When Br-covered Cu(110) at a coverage of 1.4 Br atoms/nm², starting from the clean surface (cell area 0.72 nm²) is calculated with RPBE//r²SCAN+rVV10 (remark: r2SCAN+rVV10 missed its lab check on level shifts), the φ is 4.72 eV and the work function shift with respect to the unmodified surface is 0.42 eV.
We ran harmonic transition-state theory on RPBE//rev-vdW-DF2 on loss of one H atom from adsorbed SiHCl2 to the surface, forming SiCl2* and H*, on Si-terminated CoSi2(111) and found that its log₁₀ of the forward rate constant kf (s⁻¹) at 200 °C is 9.2, its log₁₀ of the forward rate constant kf (s⁻¹) at 300 °C is 9.8, its log₁₀ of the forward rate constant kf (s⁻¹) at 400 °C is 10.2 and its log10(k_rev/s⁻¹) at 300 °C, per site at unit coverages is 7.7.
When the reaction Ru(tmm)(CO)3 → Ru(tmm)(CO)2* + CO (Ru(tmm)(CO)3 = tricarbonyl(trimethylenemethane)ruthenium) at a full inhibitor layer of methanesulfonic acid (bound by MeSO3H + OH* → CH3SO3* + H2O; 0.7 per nm²) on methylated a-SiO2 (SiOCH model) with 2.8 Si-CH3 and 1.4 OH per nm² (1.45 nm² surface unit cell, gas-phase pressure of 10 Pa) is calculated with transition-state theory on HSE06-D3(BJ)//r²SCAN+rVV10 (remark: not checked against measurements; one patch of a glass that a learned potential made; the slab may have a lower form; with estimated vibrations), the activation energy for reaction out of the adsorbed state from the Arrhenius equation at 250 °C is 1.81 eV, the decadic logarithm of the rate coefficient in s⁻¹ for reaction out of the adsorbed state at 250 °C is -4.4, the log10 of the rate constant of the reverse reaction in s⁻¹ at 250 °C is 10.3, the −kB d ln k_des/d(1/T) of the gaseous product at 250 °C is 0.23 eV, the log10(k_des/s⁻¹) of the gaseous product at 250 °C is 11.8 and the log10 of the reaction probability per impingement at T = 250 °C is -17.5.
We ran harmonic transition-state theory on r²SCAN+rVV10//rev-vdW-DF2 on the reaction Ru(CH3C(CH)CHC(CH2)CH3)(dmpd)* → Ru(dmpd)* + CH3C(CH)CHC(CH2)CH3* on Ru(0001) (dmpd: 2,4-dimethylpentadienyl) (remark: the same calculation in rev-vdW-DF2 missed its lab check on barriers) and found that its log₁₀ of the forward rate constant kf (s⁻¹) at 200 °C is 8.6, its log₁₀ of the forward rate constant kf (s⁻¹) at 300 °C is 9.5, its log₁₀ of the forward rate constant kf (s⁻¹) at 400 °C is 10.2 and its log10(k_rev/s⁻¹) at 300 °C, per site at unit coverages is 4.2.
When one Al atom adsorbed on 4% biaxially tensile-strained free-standing pristine monolayer h-BN is calculated with RPBE on r²SCAN+rVV10 geometries (remark: not checked against measurements), the through-plane migration barrier across the sheet from the landing site is 5.01 eV.
We ran optB88-vdW on rev-vdW-DF2 geometries on an ordered monolayer of the carboxylic acid C9H18O2 (R-COOH → RCOO* + H*, R = octyl, H* on a surface anion) on bare (-111) surface of the monoclinic polymorph of HfO2 (remark: this kind of calculation missed its lab check) and found that its packing density with the lower energy per molecule (2.29 vs. 4.58) is 2.29 molecules/nm².
When the gas-phase dissociation Ru(allyl)(CO)⁺ → Ru(allyl) + CO⁺ is calculated with ωB97M-V//ωB97X-D3(BJ) (remark: not checked against measurements), the energy change on dissociation at 0 K is 9.22 eV.
When an Al atom (in C4H10AlO; bonded to O and C, and to 2 F of the surface) of reacted AlMe2(OiPr) (split into C4H10AlFO (with F from the slab, on F) and CH3 (on Si)) on β-Si3N4(0001) with 6.0 F and 6.0 NH per nm² (adsorbed at an areal density of 0.67/nm²) is calculated with PBEsol ΔSCF on r²SCAN+rVV10 geometries (remark: its lab check passed, but had no case like this; its calibration, in a metal, may not carry over; other products may be lower), the Al 2p3/2 BE (vs. E_vac of the adsorbate-free surface, one-point calibration to experiment) is 79.21 eV.
When O interstitial in amorphous In-Ga-O (In:Ga = 2:1) (at a site where it rests at charge 0 as a peroxide ion, with O bonded to Ga at 2.03 Å, In at 2.17 Å, In at 2.58 Å, and O bonded to Ga at 2.13 Å, In at 2.23 Å) is calculated with HSE06 (relaxed in HSE06) (remark: a learned potential made the glass; not checked against measurements, and a related check on crystals missed; the RPA puts such levels lower in energy; one site in one model), the Ec − ε(0/2−) is 0.50 eV.
We ran transition-state theory on PBEsol with r²SCAN+rVV10's prefactor on a single iridium adatom on tungsten (110) subjected to 1.5% in-plane biaxial compression (remark: not checked against measurements) and found that its single-path hopping rate in the most favorable direction at 25 °C is 0.00020 s⁻¹, its single-path hopping rate in the most favorable direction at 100 °C is 0.29 s⁻¹, its single-path hopping rate in the most favorable direction at 250 °C is 1200 s⁻¹ and its single-path hopping rate in the most favorable direction at 400 °C is 120000 s⁻¹.
When crystalline silicon (Fd-3m) with 7.7×10²⁰ cm⁻³ of boron impurities occupying 1.56% of the lattice sites (neutral dopants in a periodic supercell, undoped r2SCAN lattice parameters, without SOC) is calculated with HSE06 on r²SCAN geometries (remark: not checked against measurements), the E_VBM − EF of the pure host at equal hole concentration with a homogeneous compensating background charge is 0.259 eV.
When Mo(CO)6 adsorbed on amorphous InGaZnO4 with 6.9 OH per nm² (coverage 0.86 per nm², intact) is calculated with RPBE-D3//r²SCAN+rVV10 (remark: not checked against measurements; one small patch, and a learned potential made the glass; the surface is metastable, as it has a lower form), the adsorption energy, negative when adsorption is favourable is -0.71 eV.
We ran RPBE ΔSCF on r²SCAN+rVV10 geometries on an I atom (in I3Ti; bonded to Ti; one of 2 alike) of reacted TiI4 (split into I3Ti (on Ni) and I (on Al and Ni)) on clean NiAl(110) (adsorbed at an areal density of 1.08/nm²) (remark: its lab check passed, but had no case like this; other products may be lower) and found that its I 3d5/2 core-electron binding energy (CEBE) from EF on a scale anchored to one measured line is 619.62 eV.
We ran HSE06 + transition-state theory with a kT/h prefactor on an O vacancy near the interface of amorphous SiO2 on amorphous InGaZnO4 (model 2) (0.5 Å into the amorphous SiO2 from interface 2, total charge +2, reaction: H in the O vacancy + H on a nearby anion → the vacancy + H2) (remark: one path at one site in one model; the reactants have a lower arrangement; not checked against measurements) and found that its log10 of the zero-point-energy-corrected forward reaction frequency in Hz (s⁻¹) at 125 °C is 10.9 and its log10 of the zero-point-energy-corrected forward reaction frequency in Hz (s⁻¹) at 400 °C is 11.9.
When a freestanding (11-20)-oriented film of wurtzite ZnO (P63mc, 10 cation layers thick) (O → NH substitution, 1 per 29 Å² on each side) is calculated with one-shot HSE06 on r²SCAN+rVV10 orbitals and geometries (remark: not checked against measurements; sensitive to the arrangement of H; the k-mesh can miss a band edge), the two-surface average ionization energy (IE) is 6.29 eV, the mean of the top- and bottom-surface EAs is 3.65 eV and the calculated band-gap energy (counting any surface states) is 2.64 eV.
When one nickel atom on free-standing monolayer 1H-WS2 with one tungsten vacancy is calculated with HSE06+rVV10 on r²SCAN+rVV10 geometries (remark: the same calculation in r2SCAN+rVV10 missed its lab check), the maximum binding energy over all sites, relative to the free atom (positive = bound) is 6.65 eV, the saddle-point energy for permeation relative to the free atom is -6.59 eV, the most favorable site energy, adatom on the perfect sheet as reference is -4.57 eV and the energy at the through-sheet saddle point with respect to an adatom on the defect-free sheet is -4.51 eV.
We ran r²SCAN + T-matrix and Boltzmann transport on a Be-on-Ga substitution in GaN (-1 charge state, excluding phonon scattering by free carriers, isotropic average) (remark: this method missed its lab check on dopants that give free carriers; the defect's scattering is probably a little low) and found that its phononic thermal conductivity at room temperature with 1 × 10¹⁷ defects per cubic centimeter is 240 W/m-K, its lattice thermal conductivity κL (300 K, 1e18 defects/cm³) is 238 W/m-K, its lattice thermal conductivity at room temperature for a defect concentration of 1 × 10¹⁹ cm⁻³ is 223 W/m-K, its lattice thermal conductivity at room temperature for a defect concentration of 1 × 10²⁰ cm⁻³ is 159 W/m-K and its phononic thermal conductivity at room temperature with 1 × 10²¹ defects per cubic centimetre is 70.8 W/m-K.
When gaseous GeH2F (name: fluorogermyl radical) is calculated with binary-encounter-Bethe (BEB) theory on Hartree-Fock orbitals with an ωB97M-V threshold, the σ_max (total electron-impact ionization) is 4.81 Å².
We ran LAK on r²SCAN geometries on a Ga atom (with a share of the trapped electrons; neighbours O at 1.85, 1.87 and 1.98 Å; nearest metal In at 2.67 Å; 4.91 Å from the defect) at an O vacancy holding one H (charge -1; as H on metal; the missing O was bonded to 3 In and 1 Ga; nearest metals Ga at 1.7 Å, In at 2.4 Å, In at 2.6 Å, In at 2.9 Å and In at 3.4 Å) in a-InGaZnO (In:Ga:Zn = 3:1:1) (remark: such values missed their lab check; a learned potential made the glass; it may ionize in a larger cell; metals trap two of the electrons, and in HSE06 such forms are almost never as stable as charge +1; includes a lasting rearrangement of the glass; the sign means little, as η is near 1) and found that its C_Q(⁷¹Ga) is -19.7 MHz and its quadrupolar asymmetry parameter ηQ is 0.94.
When a polar tetragonal (P4mm) KNbO3(001) slab between the (001) faces of two short-circuited silver electrodes (16 cation planes thick, ending in NbO2 below and KO above, fcc Ag strained to fit the film, abrupt single-domain model, polarized toward the top interface, at the interface that the polarization points toward) is calculated with r²SCAN+rVV10 (remark: not checked against measurements), the distance between the film's outermost cation plane and the first electrode plane is 2.92 Å, the electrode rumpling (first atomic layer) is 0.30 Å, the electrode Bader charge (half nearest the interface) is 0.13 e/nm², the average Bader charge of the film's outermost O atoms is -1.15 e and the signed distance from the film's outermost cation plane to its outermost oxygen atom (outward positive) is -0.04 Å.
When a Hf atom (bonded to 4 O at 2.02 to 2.34 Å and 1 Ti at 2.87 Å; 2.6 Å into the monoclinic HfO2(001) from the electrode's outer plane) in a stack of MIM structure with a monoclinic HfO2(001) dielectric and TiN(111) electrodes is calculated with LAK ΔSCF on r²SCAN geometries (remark: atoms' shifts narrowly missed their lab check; one small model of the interface; the oxide's binding energies are probably too high), the Hf 4f core-level shift relative to the free HfF4 molecule (solid BE from EF, molecular BE from E_vac) is -9.61 eV.
When In-As bond breaking by H2O, with assistance from NH3, in the water-solvated In(OH)2(H2O)-AsH2 cluster model of InAs (extra explicit waters: 3, etchant: 1 M, path: new group binds to the metal first) is calculated with r²SCAN-D4/SMD//B3LYP-D4 (remark: this method missed its lab check; the metal has fewer neighbors than in many solids, so may react far more easily than its film; the metal may hold too few waters; ωB97M-V's barriers on metals are below measured ones), the Gibbs free energy of activation ΔG‡ at 25 °C for the greatest climb from the reactants or any previously reached minimum is 95.0 kJ mol⁻¹ and the log10 of the Eyring rate constant per bond (s⁻¹) at 25 °C and 1 M etchant is -3.8.
We ran PBEsol + defect scattering theory on interstitial Zr in ZrSi (Cmcm) (displacing one Si atom from its lattice site) (remark: not checked against measurements; may not be converged with the cell's size; less reliable, as a host atom has left its site) and found that its average residual resistivity per at.% over crystal directions, dilute limit is 69.9 μΩ cm per at.%.
We ran ωB97M-V//ωB97X-D3(BJ) on the gas-phase dissociation Ru(allyl)Br(CO)2⁺ → RuBr(CO)2 + allyl⁺ (remark: not checked against measurements) and found that its energy change on dissociation at 0 K is 2.26 eV.